First-principles data

1. BaYLiSSe2 (Cmcm), on the lattice of BaScLiSSe2: r²SCAN hole effective mass (harmonic mean over directions) 0.491 m_0
2. wurtzite MgTe, strained +3.6% in shear between [1-100] and [11-20]: TASK (remark: doubtful) electron effective mass 0.39 m_0